Calculated properties

Q: What does DFT-HSE06 give for RbLiTiSe₃ (C2/c)?
A: The computed band gap is 1.58 eV.

Task: estimate the r2SCAN+rVV10 result for UZr₂Se₆ (P3̄1m).
Answer: hole mass (in the ab plane) 0.79 m_e and hole mass (along c) 13 m_e